DFT results

According to r²SCAN on r²SCAN+rVV10 geometries, a Cl atom (bonded to B; accepting an H bond from O; one of 3 alike) of intact adsorbed BCl3 on TiN(111) with a mixed O/OH termination (O:OH = 2:1) filling all sites of the next N layer (coverage 1.08 per nm²) (remark: an idealized termination) has an initial-state Bader charge of Cl (no core hole) of -0.68 e, a final-state Bader charge of Cl, including the core-hole charge of 0.02 e and a Bader electrons gained by the adsorbate upon core-hole creation (overestimates the charge transfer) of 0.27. According to BEEF-vdW on rescaled rev-vdW-DF2 geometries, Ni_Si in MoSi2(112) (tetragonal phase, Si termination, depth 2.5 Å) (remark: the same calculation in rev-vdW-DF2 missed its lab check on pure metals) has a substitution energy E_sub (Ni from FM bulk Ni, Si to bulk Si) of 1.19 eV and a segregation energy E_seg with respect to the same type of site at a depth of 4.4 Å (negative if this site is favoured) of -0.56 eV. According to LDA on r²SCAN+rVV10 geometries, the 180° domain wall on (11-20) in wurtzite Al0.792B0.208N (the armchair inversion boundary, one random arrangement of 240 sites) (remark: not checked against measurements; a lower form on the path isn't counted) has a σDW of 375 mJ/m². According to r²SCAN+rVV10, a free-standing (001) film of 4 cation layers cut from monoclinic (P21/c) HfO2 (with 2 H2O taken up on each face per 26 Å² cell) (remark: not checked against measurements) has a formation energy relative to monoclinic P21/c bulk and gas-phase H2O at 0 K of -15.2 meV per cation. According to LAK on r²SCAN geometries, a Zn atom (bonded to 5 O; 2.77 Å from the defect) at interstitial H (charge +1; as a hydroxyl; nearest metals Ga at 2.4 Å, Zn at 2.5 Å, Zn at 2.7 Å, Zn at 2.8 Å and Ga at 3.0 Å) in amorphous-phase InGaZnO4 (remark: such values missed their lab check; a learned potential made the glass) has a C_Q(⁶⁷Zn) of -34.4 MHz. According to scalar-relativistic r²SCAN, the isolated neutral Pd–Sn diatomic system (lowest electronic state found, positive if the Sn end is positive) has a dipole moment at R = 1.4 Å of 1.02 D, a dipole moment at R = 1.5 Å of 0.66 D, a dipole moment at R = 1.6 Å of 0.78 D, a dipole moment at R = 1.8 Å of 0.49 D, a dipole moment at R = 2 Å of 0.48 D and a dipole moment at R = 2.2 Å of 0.65 D. According to HSE06 on r²SCAN geometries, an O atom (bonded to 3 In and 1 Zn; 2.55 Å from the defect) at interstitial H (charge -1; as H on metal; nearest metals Zn at 1.7 Å, In at 1.9 Å, In at 2.8 Å, Zn at 3.0 Å and Zn at 3.2 Å) in amorphous In-Ga-Zn-O (In:Ga:Zn = 3:1:2) (remark: such values missed their lab check; a learned potential made the glass; usually not the lowest form at this charge; includes a lasting rearrangement of the glass) has a nuclear quadrupole coupling constant C_Q of ¹⁷O of 1.74 MHz. According to detailed balance with unit sticking on rev-vdW-DF2, SiF3N(CH3)2/C49-TiSi2(021) (Si-terminated, a < c < b) (remark: this method missed its lab check on binding energies) has a log10 of the thermal desorption rate constant k_des in s⁻¹ at 200 °C of 12.2, a log10 of the thermal desorption rate constant k_des in s⁻¹ at 300 °C of 13.0 and a log10 of the thermal desorption rate constant k_des in s⁻¹ at 400 °C of 13.5. At the transition-state theory on r²SCAN+rVV10 level, isopropoxodimethylaluminium adsorbed on amorphous Al2O3 film surface with an areal OH density of 7.2/nm² (1.11 nm² cell) (remark: not checked against measurements; includes a surface proton's move; one patch of a glass that a learned potential made; the slab has a lower form) shows an Arrhenius activation energy for molecular desorption (250 °C) of 2.52 eV, a log10 of the attempt frequency for molecular desorption in s⁻¹ at 250 °C of 21.2, a log10 of the first-order rate constant for molecular desorption in s⁻¹ at 150 °C of -8.7, a log10 of the first-order rate constant for molecular desorption in s⁻¹ at 250 °C of -3.0, a log10 of the first-order rate constant for molecular desorption in s⁻¹ at 350 °C of 0.9 and a log10 of the first-order rate constant for molecular desorption in s⁻¹ at 450 °C of 3.7. At the B2GP-PLYP-D3(BJ)//ωB97X-D3(BJ) level, the gas-phase electron–WHF2 collision process yielding the WF2⁺ fragment ion, a neutral H atom and 2 free electrons (remark: not checked against measurements; a ground state's spin is unsure) shows a thermochemical threshold at 0 K of 11.00 eV. According to r²SCAN ΔSCF, interstitial Re in diamond cubic Si (space group Fd-3m) (charge +1, atom: Re with 10 Si at 2.43 to 2.74 Å, part of the defect) (remark: such values missed their lab check, which had only other elements; one k-point can split like atoms by about 0.3 eV; the frozen core may make Re's shifts too large) has a Re 4f binding energy minus that of rhenium substituting for silicon in charge state -1 of 1.88 eV, an initial-state component of the Re 4f XPS chemical shift, referenced to rhenium substituting for silicon in the -1 charge state of 1.90 eV and a final-state component of the Re 4f CLS (vs. Re_Si with q = -1) of -0.02 eV. According to rev-vdW-DF2, RuI2 adsorbed on the Ru (0001) facet (remark: this method missed its lab check) has a formation energy referenced to solid Ru and gas-phase HI and H2 of -3.23 eV. At the r²SCAN level, F at the O position (F_O) in orthorhombic disilicon dinitride oxide (space group Cmc21) (charge -1, atom: N with 3 Si at 1.70 to 1.94 Å, 2.6 Å from the defect) shows a ground-state partial charge on nitrogen from Bader analysis of -2.27 e and a Bader charge difference Δq of N (defective minus pristine crystal) of 0.04 e. According to PW6B95-D3(BJ)//ωB97X-D3(BJ), a gas-phase ligand-exchange intermediate (reactants ScBr3 + Al(CH3)2Cl, products ScBr2Cl + Al(CH3)2Br) (singlet, with both the old and the new bonds) (remark: not checked against measurements) has a H(298 K) − ΣH(free reactants, 298 K) of -164.9 kJ/mol. At the PBEsol level, Cr migration by the interstitial mechanism in alpha-quartz SiO2 (space group P3221) (path: the lowest for long-range travel along one line, charge +2) (remark: not checked against measurements) shows a migration energy barrier of 0.37 eV and an activation volume for migration (positive when the barrier increases with pressure) of 6.6 Å³. According to unimolecular rate theory on ωB97M-V//PBE0-D3(BJ), gaseous CH3C(O)CHCCH2 (10 Pa in 100 Pa of N2) (remark: this method missed its lab check on main-group rates; faster routes may be missing) has an upper bound on the total one-step unimolecular decomposition rate constant, as log10(k/s⁻¹), at 100 °C of -25.3, an upper bound on the total one-step unimolecular decomposition rate constant, as log10(k/s⁻¹), at 200 °C of -15.8, an upper bound on the total one-step unimolecular decomposition rate constant, as log10(k/s⁻¹), at 300 °C of -9.6, an upper bound on the total one-step unimolecular decomposition rate constant, as log10(k/s⁻¹), at 400 °C of -5.2 and a temperature giving an upper bound of 0.01 s⁻¹ on the total first-order rate constant for one-step unimolecular decomposition of 505 °C. At the PBE0-D3(BJ)//ωB97X-D3(BJ) level, the gas-phase dissociative ionization e⁻ + GaH2(SMe) → GaH(SMe) + H⁺ + 2 e⁻ (remark: not checked against measurements) shows a thermochemical threshold at 0 K of 16.86 eV. At the ωB97M-V//ωB97X-D3(BJ) level, the gas-phase ion-pair formation e⁻ + SiCl3(OMe) → SiCl3⁻ + OCH3⁺ (rearranged) + e⁻ (remark: not checked against measurements) shows a thermochemical threshold at 0 K of 9.18 eV. At the ωB97M-V/SMD//B3LYP-D4 level, the Si–N bond-breaking reaction between H2PO4⁻ and a cluster mimicking silicon nitride (SiF3-N(SiH3)2) under aqueous conditions (3 further explicit waters, etchant at 1 mol/L, associative path) (remark: this method missed its lab check; another path, with a much lower barrier, may be taken instead; ωB97M-V's Si-N barriers are far below those from measured etch rates) shows a contribution of the gas-phase electronic energy to Δ‡G at T = 25 °C of -82.6 kJ/mol, a continuum solvation term of the activation Gibbs energy ΔG‡ at 25 °C of 52.3 kJ/mol, a vibrational zero-point term in the activation Gibbs energy at T = 25 °C of 7.1 kJ/mol, a thermal enthalpy contribution to ΔG‡ at 25 °C of -0.1 kJ/mol and an entropic component of the activation free energy (−TΔS, 25 °C) of 57.5 kJ/mol. According to LAK, rhombohedral zirconium(I) bromide (space group R-3m) (r2SCAN structure) (remark: without dispersion, so weakly bound layers or chains may lie too far apart; its Fermi surface is small, so slight doping could change this greatly; it has a gap, or nearly one, in some functional, so may be no metal) has a Sharvin conductance per unit area through the (0001) plane of 0.00231 ×10¹⁵ S/m², a Sharvin conductance per unit area through the (10-10) plane of 0.0236 ×10¹⁵ S/m², a Sharvin conductance per unit area through the (11-20) plane of 0.0233 ×10¹⁵ S/m² and a Sharvin conductance per unit area through the (10-11) plane of 0.0234 ×10¹⁵ S/m². According to harmonic transition-state theory on optB88-vdW//rev-vdW-DF2, the surface reaction CH3N(C)CH2CH_ads → CH3N(C)CH2C_ads + H_ads on CoAl(110), Al/Co termination (remark: the same calculation in rev-vdW-DF2 missed its lab check on barriers; the program warned about an electronic state) has a log10(kf/s⁻¹) at 200 °C of 12.5, a log10(kf/s⁻¹) at 300 °C of 12.7, a log10(kf/s⁻¹) at 400 °C of 12.8 and a log10 of the backward rate constant in site⁻¹ s⁻¹ at 300 °C and unit coverages of 6.4. According to HSE06 at r²SCAN's lattice, interstitial C (C_i) in beta-trisilicon tetranitride (charge +2, Cs symmetry) (remark: the structure may be metastable in r2SCAN) has a mean C–N distance (defect C to 2 N neighbours) of 1.382 angstrom. At the PBEsol ΔSCF on HSE06 geometries level, a Ga atom (bonded to 1 H at 1.54 Å and 3 O at 1.87 to 1.92 Å; bonded to the added H; 2.2 Å into the amorphous SiO2 from the interface at the N face (000-1) of GaN) at interstitial H (charge -1; 3.7 Å into the amorphous SiO2 from the interface at the N face (000-1) of GaN) in a stack of SiO2/GaN (polar faces) (remark: atoms' shifts narrowly missed their lab check; one small model of the interface) shows a core-hole screening contribution to the Ga 2p shift with respect to the same atom in the absence of the defect of 0.13 eV. At the r²SCAN+rVV10 level, single Pt atom on freestanding 1H-MoSe2 monolayer with one Se vacancy in the top Se layer (remark: this method missed its lab check) shows a binding energy at the global-minimum site with respect to the free atom, positive if bound of 5.97 eV, an ETS − E_free atom for penetration through the sheet of -1.59 eV, a most favourable site energy per Pt atom relative to bulk Pt of 0.14 eV, an ETS for penetration vs. bulk Pt of 4.52 eV, an energy of the lowest-energy site referenced to the adatom on the pristine sheet of -2.98 eV and a saddle-point energy for permeation through the sheet, relative to an adatom on the pristine sheet of 1.40 eV. According to r²SCAN with HSE06 band edges, interstitial Na (Na_i) in alpha-aluminum trifluoride (with the pure elements as reservoirs) (remark: a lower state may be missing; not checked against measurements) has a defect formation energy E^f for a mid-gap Fermi level of -2.14 eV and an equilibrium charge state for a mid-gap Fermi level of 1 e. According to harmonic transition-state theory on rev-vdW-DF2, the surface reaction CHCHCHCO_ads → CCHCHCO_ads + H_ads on single-crystal Rh(111) (remark: this method missed its lab check on barriers) has a log10(kf/s⁻¹) at 200 °C of 10.9, a log10(kf/s⁻¹) at 300 °C of 11.3, a log10(kf/s⁻¹) at 400 °C of 11.6 and a log10 of the backward rate constant in site⁻¹ s⁻¹ at 300 °C and unit coverages of 8.0. At the rev-vdW-DF2 level, CO2(ads) on Mo5Si3(110) with Si termination shows a d(O_ads–Mo_surf), shortest of 2.12 angstrom, a d(C_ads–Si_surf), shortest of 1.95 angstrom and a maximum O-C bond length within the adsorbate of 1.42 angstrom. According to PBEsol, Hf on Be's site in wurtzite BeO (space group P63mc) (charge +2) has a hafnium–oxygen distance for the 3 closest oxygen neighbors of 1.90 angstrom and a 4th shortest Hf–O interatomic distance of 1.94 angstrom. According to HSE06 ΔSCF on r²SCAN geometries, a B–vacancy defect pair (B_Ga–V_Ga) in gallium(III) arsenide (charge -3, atom: B with 4 As at 2.13 to 2.19 Å, part of the defect) (remark: such values missed their lab check, which had only other elements; one k-point can split like atoms by about 0.3 eV) has a B 1s binding energy minus that of boron substituting for gallium in charge state 0 of -0.93 eV. At the HSE06 on r²SCAN geometries level, an O atom (bonded to 3 In and 1 Ga; 3.59 Å from the defect) at an O vacancy (charge 0; the missing O was bonded to 2 In and 1 Ga; nearest metals In at 1.7 Å, In at 1.8 Å, Ga at 2.4 Å, In at 3.0 Å and Ga at 3.4 Å) in amorphous In-Ga-Zn-O (In:Ga:Zn = 3:2:1) (remark: such values missed their lab check; a learned potential made the glass) shows a nuclear quadrupole coupling constant C_Q of ¹⁷O of -2.37 MHz. According to rev-vdW-DF2, a bilayer of MoSSe (S-Mo-Se from the bottom) on MoSSe (Se-Mo-S from the bottom) midway between AbA BcB and AbA CaC stacking (sites lettered from the bottom, anions in capitals, doped by two symmetric gates, carriers at 300 K, atoms held fixed) (remark: not checked against measurements) has an electronic free energy measured from the AbA BcB registry at an n-type carrier density of 3×10¹³ cm⁻² of 17.71 meV per unit cell. At the r²SCAN+rVV10 level, GaN:Sc (33.3 cat%), layered hexagonal structure with the layers fixed flat (clamped to the wurtzite phase's (0001) plane at 0% biaxial strain, one quasi-random Ga32Sc16N48 cell) shows a cell volume normalised by the number of cation sites of 22.76 Å³, a c/a axial ratio of 1.464 and an average in-plane stress (positive = tensile, negative = compressive) of -20.3 GPa.